DFT results

- Li4Mn9O20 (space group P-1, #2): r2SCAN+U bulk modulus 83 GPa
- AlV2O4 (space group Fd-3m): r2SCAN largest atomic moment 1.77 μB, magnetisation 0.00 T, size of the spin polarisation at Fermi level 0.00 %, lead of parallel spins over the best other order -219 meV per magnetic atom
- Ga3Mo2S7(0001) (space group P-6, #174): band alignment in G0W0 (on r2SCAN's bands) ionisation energy by G0W0 at the most stable face 6.31 eV, electron affinity by G0W0 4.25 eV
- InAsO4 (space group Pnma), (110) surface: r2SCAN+rVV10 semilocal ionisation energy 8.32 eV, semilocal electron affinity 5.45 eV